1. HfCp2Me2 adsorbed on bare Ru(0001), coverage 0.99 per nm², intact: r2SCAN+rVV10 (remark: partly dissociated, with a bond stretched by over 18%) shortest Hf-Ru bond length between adsorbate and surface 2.60 Å, shortest H-Ru bond length between adsorbate and surface 1.85 Å, largest adsorption-induced change in Hf-C bond length 1.382 Å, largest adsorption-induced change in C-H bond length 0.092 Å, largest change in C-C bond length on adsorption 0.047 Å